dissociation of adsorbed HCOOH to adsorbed HCOO and H on Mo(110) with 2.3 preadsorbed acetylacetonate ligands per nm², 1.75 nm² cell, acac: acetylacetonate by rev-vdW-DF2 (remark: this method missed its lab check on clean surfaces' barriers; the layer has a lower arrangement that the search missed) -> ETS − EIS, with the adsorbed reactant as initial state 0.36 eV, activation energy of the reverse reaction from the separately adsorbed products 1.49 eV
monoclinic HfO2 in P21/c, No. 14, (Ti_{Hf}–F_{O}) defect complex, charge -1, spin 1, on the O site with 3 Hf at a mean 2.08 Å, about C1 symmetry, nucleus: F with 2 Hf at 2.10 to 2.22 Å and 1 Ti at 2.22 Å, part of the defect, 2.22 Å from the atom with the most spin by PBEsol on HSE06 geometries -> spin-up minus spin-down electron count in the atom's Voronoi cell 0.039 electrons
diamond-cubic Ge in Fd-3m, S on Ge's site next to Sn on Ge's site, net spin 0 μB at charge +2 and 1 μB at charge +1 by HISS (remark: this method missed its lab check) -> trap level Et − Ev (2+/+) 0.54 eV, trap depth Ec − Et (2+/+) 0.53 eV
gaseous Ir(EtCp)(cod), name: (1,5-cyclooctadiene)(ethylcyclopentadienyl)iridium by G0W0@ωB97X-D3(BJ)//ωB97X-D3(BJ) (remark: not checked against measurements) -> BE of occupied level 25 (levels counted from the highest, degeneracies grouped) 20.9 eV, BE of occupied level 26 (levels counted from the highest, degeneracies grouped) 21.6 eV, BE of occupied level 27 (levels counted from the highest, degeneracies grouped) 22.4 eV, BE of occupied level 28 (levels counted from the highest, degeneracies grouped) 23.7 eV, BE of occupied level 29 (levels counted from the highest, degeneracies grouped) 24.7 eV, BE of occupied level 30 (levels counted from the highest, degeneracies grouped) 25.4 eV
Sc-substituted polar orthorhombic HfO2 with Sc on 6.25% of cation sites and 1.56% of the O sites vacant to compensate it, film constrained in plane to the (001) net of the polar phase, biaxially strained by -2%, own lowest-energy orientation, alloy modeled by one Hf30Sc2O63 SQS by r2SCAN (remark: not checked against measurements) -> min(apc, bpc, cpc) 4.929 angstrom, median of the three pseudocubic lattice parameters 5.135 angstrom, maximum pseudocubic lattice parameter 5.262 angstrom
Ga-Zn-O in the amorphous phase (Ga:Zn at. ratio 1:5), O atom (neighbours Zn at 1.77 Å (which has 2 O), Zn at 1.91 Å (4 O), Zn at 1.92 Å (4 O); 3.07 Å from the defect) at an O vacancy (charge +2; the missing O was bonded to 1 Ga and 2 Zn; nearest metals Ga at 1.8 Å, Zn at 2.1 Å, Zn at 2.5 Å, Zn at 3.2 Å and Zn at 3.6 Å) by r2SCAN with half a core hole (remark: such values missed their lab check; a learned potential made the glass) -> defect-induced shift of the same atom's O K-edge onset -0.31 eV, O K-edge NEXAFS centroid shift referenced to the same atom without the defect 0.11 eV
Ga1 In1 O4 Zn1 in R3m, No. 160, B_{i}, ordered host, 1×10²⁰ defects per cm³ in charge state +3, excluding free-carrier scattering by PBEsol (partly with r2SCAN force constants) + T-matrix and Boltzmann transport (remark: the same calculation in r2SCAN missed its lab check on dopants that give free carriers; the defect's scattering is probably a little low; the real, disordered material conducts heat much less well) -> in-plane (⊥ c) lattice thermal conductivity at room temperature 14.3 W/m·K, lattice contribution to the thermal conductivity in the c direction at room temperature 9.99 W/m·K
hydroxylated α-cristobalite SiO2(101) (single silanols, 4.9 OH/nm²), C atom (in C8H17FeN2; bonded to H, N and 2 C; one of 2 alike) of the adsorbed product of the step O-H* + Fe(iPr-amd)2 → O-Fe(iPr-amd)* + HiPr-amd (iPr-amd = N,N'-diisopropylacetamidinato), adsorbed at a surface density of 0.61 × 10¹⁴ per cm² by r2SCAN ΔSCF on r2SCAN+rVV10 geometries (remark: not checked against measurements; the product may have lower forms) -> initial-state component of the C 1s binding energy shift with respect to C coordinated by 4 H atoms in gaseous CH4 1.92 eV
Al1 N1 in P63mc, No. 186, interstitial Li at the threading screw (c-type) dislocation, pure screw, b = [0001] along its own line, minimum-energy core found, single defect in a cell 10.0 Å long along the line by r2SCAN (remark: this method missed its lab check in Si; the core shifts or is rebuilt, so it depends on the defects' spacing) -> binding energy to the dislocation (positive = attractive) at a Fermi level 1.18 eV above the VBM 2.72 eV, binding energy to the dislocation (positive = attractive) at a Fermi level 3.33 eV above the VBM 4.12 eV
HF2⁻ attack on a SiH2(OH)-SnH3 cluster representing SiGeSn with Si–Sn bond rupture in aqueous medium, associative attack at 1 molar etchant, with 3 more water molecules included explicitly by r2SCAN-D4/SMD//B3LYP-D4 (remark: this method missed its lab check; in ωB97M-V/SMD it lies below a neighboring minimum, so is no barrier from that side) -> Gibbs free energy of TS2 (Si–Sn bond cleavage) relative to the separated reactants at 25 °C 20.9 kJ/mol, Gibbs free energy of the fourth transition state (H transfer) relative to the separated reactants at 25 °C -23.3 kJ/mol
a-In–Ga–Zn–O with cation ratio In:Ga:Zn = 1:4:1, Ga atom (bonded to 5 O; 3.53 Å from the defect) at an O vacancy holding one H (charge -1; as H on metal; the missing O was bonded to 3 Ga and 1 Zn; nearest metals Ga at 1.5 Å, Ga at 1.8 Å, Zn at 2.2 Å, Ga at 2.4 Å and Zn at 3.4 Å) by r2SCAN (remark: such values missed their lab check; a learned potential made the glass; it may ionize in a larger cell; metals trap two of the electrons, and in HSE06 such forms are almost never as stable as charge +1) -> ⁷¹Ga quadrupolar coupling constant C_Q 12.7 MHz, EFG asymmetry parameter η 0.50
reaction Rh(C2H4)2(Cp)* → Rh(C2H4)2* + (Cp)* on Rh(111) precovered with 1.3 (Cp) per nm², periodic surface cell of 1.57 square nanometres by optB88-vdW//rev-vdW-DF2 (remark: the same calculation in rev-vdW-DF2 missed its lab check on clean surfaces' barriers; the path may rise further; only an estimate, as no saddle converged) -> ETS − EIS, with the adsorbed reactant as initial state 0.44 eV
reaction Pt(PF3)2* → Pt(PF3)* + PF3* on Si-terminated PtSi(011) (axes b < a < c) precovered with 10.1 Si per nm², periodic surface cell of 1.58 square nanometres by r2SCAN+rVV10//rev-vdW-DF2 (remark: the same calculation in rev-vdW-DF2 missed its lab check on clean surfaces' barriers) -> ETS − EIS, with the adsorbed reactant as initial state 0.70 eV, activation energy of the reverse reaction from the separately adsorbed products 0.30 eV
clean (110) surface of tungsten, Co atom (in C5H5Co; bonded to 5 C, and to 4 W of the surface) of the adsorbed product of the step Co(C5H5)(CO)* → Co(C5H5)* + CO* (earlier: CoCp(CO)2 dissociates at its bond to CO), adsorbed at a surface density of 0.88 × 10¹⁴ per cm² by PBEsol ΔSCF on r2SCAN+rVV10 geometries (remark: not checked against measurements; the product may have lower forms; less sure for a transition metal in a compound) -> core-level Co 2p3/2 binding-energy shift (relative to Co bonded to 7 C in gaseous CoCp(CO)2, after adding the adsorbate-free surface's work function) -2.73 eV
interstitial F diffusion along the (101) twin boundary in C54-type TiSi2, a < b < c by RPBE (remark: not checked against measurements; some host atoms leave their sites in the lowest form) -> excess migration barrier over bulk for the easiest direction 0.43 eV, migration barrier in the easiest direction minus the bulk's, plus the segregation energy 0.14 eV
the reaction cyclo[CH2CH2CH2CH2CH]* → cyclo[CH2CH2CH2CHCH]* + H* on Al-terminated Ni2Al3(10-11) by optB88-vdW//rev-vdW-DF2 (remark: not checked against measurements) -> ΔE of reaction with adsorbates at infinite separation -0.31 eV